Mg2Zn2Sn [Cmmm] by DFT (r2SCAN) → interband ε_2 at 3 eV 11, interband ε_2 at 5 eV 2.3
Nb2Mn [I4/mmm] by DFT (r2SCAN) → interband ε_2 at 3 eV 23, interband ε_2 at 5 eV 15
MnCo5 [P4/mmm] by DFT (r2SCAN) → interband ε_2 at 0.5 eV 66, interband ε_2 at 0.75 eV 36, interband ε_2 at 1 eV 23, interband ε_2 at 1.25 eV 18, interband ε_2 at 1.5 eV 19, interband ε_2 at 2 eV 18
CaNiZnSi2 [I-4m2] by DFT (r2SCAN) → interband ε_2 at 3 eV 14, interband ε_2 at 5 eV 7.9
LaMg2Ag3 [P4/mmm] by DFT (r2SCAN) → interband ε_2 at 0.5 eV 88, interband ε_2 at 0.75 eV 63, interband ε_2 at 1 eV 39, interband ε_2 at 1.25 eV 19, interband ε_2 at 1.5 eV 17, interband ε_2 at 2 eV 15
CaCuGa [C2/m] by DFT (r2SCAN) → interband ε_2 at 0.5 eV 53, interband ε_2 at 0.75 eV 42, interband ε_2 at 1 eV 36, interband ε_2 at 1.25 eV 23, interband ε_2 at 1.5 eV 21, interband ε_2 at 2 eV 19
ZnIn2Ga8 [P4/mmm] by DFT (r2SCAN) → interband ε_2 at 3 eV 7.5, interband ε_2 at 5 eV 1.9
Mg4In5Sn2 [P2/m] by DFT (r2SCAN) → interband ε_2 at 3 eV 10, interband ε_2 at 5 eV 1.8
W3CrB3 [Cmcm] by DFT (r2SCAN) → interband ε_2 at 0.5 eV 98, interband ε_2 at 0.75 eV 83, interband ε_2 at 1 eV 63, interband ε_2 at 1.25 eV 46, interband ε_2 at 1.5 eV 32, interband ε_2 at 2 eV 19
RuRhGa2 [Fm-3m] by DFT (r2SCAN) → interband ε_2 at 3 eV 8.8, interband ε_2 at 5 eV 5.2
Ba2PdGe2 [C2/m] by DFT (r2SCAN) → interband ε_2 at 0.5 eV 49, interband ε_2 at 0.75 eV 21, interband ε_2 at 1 eV 17, interband ε_2 at 1.25 eV 16, interband ε_2 at 1.5 eV 13, interband ε_2 at 2 eV 11
Pd8InAl2 [C2/m] by DFT (r2SCAN) → interband ε_2 at 3 eV 9.3, interband ε_2 at 5 eV 5.3
nickel (Ni) [I4/mmm] by DFT (r2SCAN) → interband ε_2 at 0.5 eV 35, interband ε_2 at 0.75 eV 24, interband ε_2 at 1 eV 29, interband ε_2 at 1.25 eV 26, interband ε_2 at 1.5 eV 24, interband ε_2 at 2 eV 18
Ca3InAl [Cmcm] by DFT (r2SCAN) → interband ε_2 at 0.5 eV 34, interband ε_2 at 0.75 eV 31, interband ε_2 at 1 eV 24, interband ε_2 at 1.25 eV 22, interband ε_2 at 1.5 eV 15, interband ε_2 at 2 eV 9.7
Mg2MoRh3 [P4/mmm] by DFT (r2SCAN) → interband ε_2 at 0.5 eV 42, interband ε_2 at 0.75 eV 29, interband ε_2 at 1 eV 36, interband ε_2 at 1.25 eV 41, interband ε_2 at 1.5 eV 32, interband ε_2 at 2 eV 24
ScAg8Zn4 [I4/mmm] by DFT (r2SCAN) → interband ε_2 at 0.5 eV 96, interband ε_2 at 0.75 eV 73, interband ε_2 at 1 eV 45, interband ε_2 at 1.25 eV 27, interband ε_2 at 1.5 eV 21, interband ε_2 at 2 eV 14
CaLaMg2Ge2 [P-3m1] by DFT (r2SCAN) → interband ε_2 at 0.5 eV 6.2, interband ε_2 at 0.75 eV 11, interband ε_2 at 1 eV 14, interband ε_2 at 1.25 eV 14, interband ε_2 at 1.5 eV 17, interband ε_2 at 2 eV 16
Pd6SnBi [P4/mmm] by DFT (r2SCAN) → interband ε_2 at 3 eV 12, interband ε_2 at 5 eV 6.9
NiIrCuSn [F-43m] by DFT (r2SCAN) → interband ε_2 at 0.5 eV 42, interband ε_2 at 0.75 eV 22, interband ε_2 at 1 eV 22, interband ε_2 at 1.25 eV 23, interband ε_2 at 1.5 eV 17, interband ε_2 at 2 eV 12
MoNi2Pt6 [C2/m] by DFT (r2SCAN) → interband ε_2 at 3 eV 16, interband ε_2 at 5 eV 6.3
Ta2RuPt6 [C2/m] by DFT (r2SCAN) → interband ε_2 at 0.5 eV 87, interband ε_2 at 0.75 eV 56, interband ε_2 at 1 eV 49, interband ε_2 at 1.25 eV 43, interband ε_2 at 1.5 eV 39, interband ε_2 at 2 eV 27
BaPdZn2 [R-3m] by DFT (r2SCAN) → interband ε_2 at 3 eV 6.8, interband ε_2 at 5 eV 4.1
Cu4GaSn [Cmcm] by DFT (r2SCAN) → interband ε_2 at 0.5 eV 108, interband ε_2 at 0.75 eV 72, interband ε_2 at 1 eV 50, interband ε_2 at 1.25 eV 34, interband ε_2 at 1.5 eV 25, interband ε_2 at 2 eV 15
FeRhSi [P4/nmm] by DFT (r2SCAN) → interband ε_2 at 3 eV 15, interband ε_2 at 5 eV 8.1
Hf3Ni4Si2 [P-62m] by DFT (r2SCAN) → interband ε_2 at 0.5 eV 33, interband ε_2 at 0.75 eV 26, interband ε_2 at 1 eV 25, interband ε_2 at 1.25 eV 24, interband ε_2 at 1.5 eV 25, interband ε_2 at 2 eV 26
Ti2WSi6 [C222] by DFT (r2SCAN) → interband ε_2 at 3 eV 19, interband ε_2 at 5 eV 23
HfPd2Au [P4/mmm] by DFT (r2SCAN) → interband ε_2 at 3 eV 14, interband ε_2 at 5 eV 12
Pt2NbGe [Pmma] by DFT (r2SCAN) → interband ε_2 at 0.5 eV 55, interband ε_2 at 0.75 eV 51, interband ε_2 at 1 eV 45, interband ε_2 at 1.25 eV 36, interband ε_2 at 1.5 eV 29, interband ε_2 at 2 eV 25
La2Pd3Al4Si [P-4m2] by DFT (r2SCAN) → interband ε_2 at 0.5 eV 86, interband ε_2 at 0.75 eV 54, interband ε_2 at 1 eV 31, interband ε_2 at 1.25 eV 21, interband ε_2 at 1.5 eV 20, interband ε_2 at 2 eV 19
Zr2IrAs [P2_1/m] by DFT (r2SCAN) → interband ε_2 at 0.5 eV 52, interband ε_2 at 0.75 eV 26, interband ε_2 at 1 eV 19, interband ε_2 at 1.25 eV 19, interband ε_2 at 1.5 eV 20, interband ε_2 at 2 eV 18
Ca4In2N [I4_1/amd] by DFT (r2SCAN) → interband ε_2 at 3 eV 12, interband ε_2 at 5 eV 4.6
W5Mo6Al [Immm] by DFT (r2SCAN) → interband ε_2 at 3 eV 24, interband ε_2 at 5 eV 20